{"formula": "RuCp2 adsorbed on hydroxylated α-Al2O3(0001), with 5.1 terminal OH and 5.1 bridging OH per nm²", "case": "undissociated, 0.73 molecules/nm²", "xc": "r2SCAN+rVV10", "remark": "a bond of the surface opens", "q_ads (Bader, net) [e]": 0.11, "adsorption-induced vacuum level shift [eV]": -1.29}
{"formula": "Rh(acac)3 on Rh(111) precovered with 15.9 × 10¹⁴ Zn atoms/cm²", "case": "1.57 nm² cell, acac: acetylacetonate", "xc": "rev-vdW-DF2", "total net Bader charge summed over the adsorbate atoms [e]": -0.08, "ΔΦ (after minus before adsorption) [eV]": -0.30, "highest-frequency harmonic mode of the adsorbate [1/cm]": 3111}
{"formula": "IrF₆ adsorbed on an IrSi(011) slab (axes b < a < c), Si-terminated and precovered with 7.6 Cl per nm²", "case": "1.57 nm² surface supercell", "xc": "rev-vdW-DF2", "total net Bader charge summed over the adsorbate atoms [e]": -1.76, "ΔΦ (after minus before adsorption) [eV]": 0.73, "highest-frequency harmonic mode of the adsorbate [1/cm]": 635}
{"formula": "HI adsorbed on Si-terminated NiSi2(111) precovered with 15.6 Si per nm²", "case": "1.15 nm² cell", "xc": "rev-vdW-DF2", "remark": "an adsorbed state may be short-lived", "total net Bader charge summed over the adsorbate atoms [e]": -0.03, "ΔΦ (after minus before adsorption) [eV]": -0.14, "highest-frequency harmonic mode of the adsorbate [1/cm]": 2089}
{"formula": "Ir(CH2CHCHCH2)Cp adsorbed on Ir(211) precovered with 7.7 CO per nm²", "case": "1.82 nm² surface supercell", "xc": "rev-vdW-DF2", "total net Bader charge summed over the adsorbate atoms [e]": 0.45, "ΔΦ (after minus before adsorption) [eV]": -0.93, "highest-frequency harmonic mode of the adsorbate [1/cm]": 3156}
{"formula": "SiH₂I₂ adsorbed on Ni-terminated δ-Ni₂Si(100) (axes b < a < c) precovered with 5.7 I per nm²", "case": "1.05 nm² surface supercell", "xc": "rev-vdW-DF2", "remark": "an adsorbed state may be short-lived", "total net Bader charge summed over the adsorbate atoms [e]": 0.05, "ΔΦ (after minus before adsorption) [eV]": -0.01, "highest-frequency harmonic mode of the adsorbate [1/cm]": 2187}
{"formula": "SiBrCl adsorbed on Mo/Si-terminated tetragonal MoSi2(110)", "xc": "rev-vdW-DF2", "remark": "some starts fell apart, so it may be short-lived", "total net Bader charge summed over the adsorbate atoms [e]": -0.52, "adsorbate-induced work function change, one adsorbate per 1.25 nm² [eV]": 0.33, "highest-frequency harmonic mode of the adsorbate [1/cm]": 522}
{"formula": "atomic O adsorbed on Ru/Si-terminated CsCl-type RuSi(110) precovered with 10.3 O per nm²", "case": "0.97 nm² surface supercell", "xc": "rev-vdW-DF2", "remark": "the surface itself rearranges; the layer rearranges into a lower form than its reference; may include a further rebuilding of the surface", "total net Bader charge summed over the adsorbate atoms [e]": -1.49, "ΔΦ (after minus before adsorption) [eV]": 0.06, "highest-frequency harmonic mode of the adsorbate [1/cm]": 549}
{"formula": "adsorbed HCO on Ru(0001) with preadsorbed C₂H₅ at 4.9 per nm²", "case": "1.02 nm² surface supercell", "xc": "rev-vdW-DF2", "remark": "the layer has a lower arrangement that the search missed; the search may have missed a lower arrangement of the layer", "total net Bader charge summed over the adsorbate atoms [e]": -0.53, "ΔΦ (after minus before adsorption) [eV]": 0.01, "highest-frequency harmonic mode of the adsorbate [1/cm]": 2758}
{"formula": "atomic Cl adsorbed on Si-terminated MnP-type RhSi(011) (axes b < a < c) precovered with 20.2 Rh per nm²", "case": "1.58 nm² cell", "xc": "rev-vdW-DF2", "total net Bader charge summed over the adsorbate atoms [e]": -0.40, "ΔΦ (after minus before adsorption) [eV]": 0.00, "highest-frequency harmonic mode of the adsorbate [1/cm]": 224}
{"formula": "AlH(Me-amd) adsorbed on Al/Cu-terminated θ-CuAl2(101)", "case": "Me-amd: N,N'-dimethylacetamidinate", "xc": "rev-vdW-DF2", "total net Bader charge summed over the adsorbate atoms [e]": 0.38, "adsorbate-induced work function change, one adsorbate per 1.41 nm² [eV]": -0.95, "highest-frequency harmonic mode of the adsorbate [1/cm]": 3049}
{"formula": "NF₃ on anatase TiO₂(101) after fluorination to 5.2 terminal and 5.2 bridging F per nm²", "case": "undissociated, 0.86 molecules/nm²", "xc": "r2SCAN+rVV10", "q_ads (Bader, net) [e]": 0.00, "adsorption-induced vacuum level shift [eV]": 0.03}